Calculated properties

Crystal  Space group  Theory  Result
hcp nickel  -  r2SCAN  √⟨u²⟩ per Cartesian component for Ni at 298 K 0.069 Å
In2SiSeS2  P-1  r²SCAN+rVV10  √⟨u²⟩ per Cartesian component for In at 298 K 0.240 Å; √⟨u²⟩ per Cartesian component for Si at 298 K 0.135 Å; √⟨u²⟩ per Cartesian component for Se at 298 K 0.160 Å; √⟨u²⟩ per Cartesian component for S at 298 K 0.159 Å
chalcopyrite cadmium tin diphosphide  I-42d  r²SCAN+rVV10  √⟨u²⟩ per Cartesian component for Cd at 298 K 0.120 Å; √⟨u²⟩ per Cartesian component for Sn at 298 K 0.096 Å; √⟨u²⟩ per Cartesian component for P at 298 K 0.099 Å
rhombohedral Ni<sub>2</sub>ScSbO<sub>6</sub>  R3  r²SCAN+U  √⟨u²⟩ per Cartesian component for Ni at 298 K 0.064 Å; √⟨u²⟩ per Cartesian component for Sc at 298 K 0.062 Å; √⟨u²⟩ per Cartesian component for Sb at 298 K 0.051 Å; √⟨u²⟩ per Cartesian component for O at 298 K 0.070 Å
trigonal ordered Mg<sub>0.5</sub>Hg<sub>0.5</sub>Te  P3m1  r²SCAN+rVV10  √⟨u²⟩ per Cartesian component for Mg at 298 K 0.152 Å; √⟨u²⟩ per Cartesian component for Hg at 298 K 0.196 Å; √⟨u²⟩ per Cartesian component for Te at 298 K 0.145 Å
monoclinic Ba<sub>2</sub>CuGaS<sub>4</sub>  P2<sub>1</sub>/m  r2SCAN  √⟨u²⟩ per Cartesian component for Ba at 298 K 0.115 Å; √⟨u²⟩ per Cartesian component for Cu at 298 K 0.129 Å; √⟨u²⟩ per Cartesian component for Ga at 298 K 0.093 Å; √⟨u²⟩ per Cartesian component for S at 298 K 0.115 Å
BaPtIrO6  P312  r2SCAN  √⟨u²⟩ per Cartesian component for Ba at 298 K 0.097 Å; √⟨u²⟩ per Cartesian component for Pt at 298 K 0.074 Å; √⟨u²⟩ per Cartesian component for Ir at 298 K 0.075 Å; √⟨u²⟩ per Cartesian component for O at 298 K 0.101 Å
V6C5  P3112  r2SCAN  √⟨u²⟩ per Cartesian component for V at 298 K 0.050 Å; √⟨u²⟩ per Cartesian component for C at 298 K 0.057 Å
rhombohedral Sr<sub>3</sub>Bi<sub>2</sub>Se<sub>6</sub>  R-3m  r²SCAN+rVV10  √⟨u²⟩ per Cartesian component for Sr at 298 K 0.096 Å; √⟨u²⟩ per Cartesian component for Bi at 298 K 0.117 Å; √⟨u²⟩ per Cartesian component for Se at 298 K 0.101 Å
monoclinic Sr<sub>2</sub>Co(BO<sub>3</sub>)<sub>2</sub>  C2/m  r²SCAN+U  √⟨u²⟩ per Cartesian component for Sr at 298 K 0.082 Å; √⟨u²⟩ per Cartesian component for Co at 298 K 0.077 Å; √⟨u²⟩ per Cartesian component for B at 298 K 0.074 Å; √⟨u²⟩ per Cartesian component for O at 298 K 0.089 Å
TlBiPo2  R-3m  r²SCAN+rVV10  √⟨u²⟩ per Cartesian component for Tl at 298 K 0.155 Å; √⟨u²⟩ per Cartesian component for Bi at 298 K 0.128 Å; √⟨u²⟩ per Cartesian component for Po at 298 K 0.112 Å
hexagonal K<sub>6</sub>CoS<sub>4</sub>  P6<sub>3</sub>mc  r²SCAN+rVV10  √⟨u²⟩ per Cartesian component for K at 298 K 0.146 Å; √⟨u²⟩ per Cartesian component for Co at 298 K 0.111 Å; √⟨u²⟩ per Cartesian component for S at 298 K 0.124 Å
orthorhombic SrSnS<sub>3</sub>  Cmcm  r2SCAN  √⟨u²⟩ per Cartesian component for Sr at 298 K 0.104 Å; √⟨u²⟩ per Cartesian component for Sn at 298 K 0.088 Å; √⟨u²⟩ per Cartesian component for S at 298 K 0.096 Å
PdAs2  Pa-3  r2SCAN  √⟨u²⟩ per Cartesian component for Pd at 298 K 0.063 Å; √⟨u²⟩ per Cartesian component for As at 298 K 0.069 Å
full-Heusler Co<sub>2</sub>MnAl  -  r2SCAN  √⟨u²⟩ per Cartesian component for Co at 298 K 0.060 Å; √⟨u²⟩ per Cartesian component for Mn at 298 K 0.057 Å; √⟨u²⟩ per Cartesian component for Al at 298 K 0.064 Å
tetragonal PdGa<sub>5</sub>  I4/mcm  r2SCAN  √⟨u²⟩ per Cartesian component for Pd at 298 K 0.087 Å; √⟨u²⟩ per Cartesian component for Ga at 298 K 0.123 Å
CaAl6(SO4)4(OH)12  R-3m  r²SCAN+rVV10  √⟨u²⟩ per Cartesian component for Ca at 298 K 0.118 Å; √⟨u²⟩ per Cartesian component for Al at 298 K 0.070 Å; √⟨u²⟩ per Cartesian component for H at 298 K 0.152 Å; √⟨u²⟩ per Cartesian component for S at 298 K 0.069 Å; √⟨u²⟩ per Cartesian component for O at 298 K 0.086 Å
hexagonal Cu<sub>4</sub>(NH<sub>3</sub>)(CN<sub>2</sub>)<sub>2</sub>  P6<sub>3</sub>mc  r2SCAN  √⟨u²⟩ per Cartesian component for Cu at 298 K 0.134 Å; √⟨u²⟩ per Cartesian component for C at 298 K 0.114 Å; √⟨u²⟩ per Cartesian component for N at 298 K 0.132 Å; √⟨u²⟩ per Cartesian component for H at 298 K 0.206 Å
cubic TiRuIrGa  F-43m  r2SCAN  √⟨u²⟩ per Cartesian component for Ti at 298 K 0.057 Å; √⟨u²⟩ per Cartesian component for Ru at 298 K 0.053 Å; √⟨u²⟩ per Cartesian component for Ir at 298 K 0.052 Å; √⟨u²⟩ per Cartesian component for Ga at 298 K 0.062 Å
rhombohedral Ba<sub>4</sub>NiO<sub>6</sub>  R-3c  r²SCAN+U  √⟨u²⟩ per Cartesian component for Ba at 298 K 0.090 Å; √⟨u²⟩ per Cartesian component for Ni at 298 K 0.067 Å; √⟨u²⟩ per Cartesian component for O at 298 K 0.092 Å
rhombohedral Mn<sub>2</sub>GaCr<sub>3</sub>S<sub>8</sub>  R-3m  r2SCAN  √⟨u²⟩ per Cartesian component for Mn at 298 K 0.090 Å; √⟨u²⟩ per Cartesian component for Ga at 298 K 0.093 Å; √⟨u²⟩ per Cartesian component for Cr at 298 K 0.076 Å; √⟨u²⟩ per Cartesian component for S at 298 K 0.082 Å
cubic Cu<sub>3</sub>CdTi<sub>4</sub>O<sub>12</sub>  Im-3  r2SCAN  √⟨u²⟩ per Cartesian component for Cu at 298 K 0.069 Å; √⟨u²⟩ per Cartesian component for Cd at 298 K 0.109 Å; √⟨u²⟩ per Cartesian component for Ti at 298 K 0.075 Å; √⟨u²⟩ per Cartesian component for O at 298 K 0.074 Å
rhombohedral Tl<sub>2</sub>Nb<sub>6</sub>VCl<sub>18</sub>  R-3  r²SCAN+U  √⟨u²⟩ per Cartesian component for Tl at 298 K 0.219 Å; √⟨u²⟩ per Cartesian component for Nb at 298 K 0.084 Å; √⟨u²⟩ per Cartesian component for V at 298 K 0.095 Å; √⟨u²⟩ per Cartesian component for Cl at 298 K 0.113 Å
B1 strontium monoxide  -  r2SCAN  √⟨u²⟩ per Cartesian component for Sr at 298 K 0.077 Å; √⟨u²⟩ per Cartesian component for O at 298 K 0.087 Å